{"compound": "CoPt2", "space_group": "I4/mmm", "system": "(100) surface, 5.4 Å film", "method": "PBEsol", "density of states within about 0.2 eV of the Fermi level [states/eV per atom]": 1.134, "spin polarisation near the Fermi level [%]": -35.67, "largest spin moment on one atom [μB]": 2.100}
{"compound": "Al3Co2Hf3Rh", "space_group": "P-62m, #189", "system": "(10-10) surface plane, 11.9 Å film", "method": "LDA", "work function [eV]": 4.21}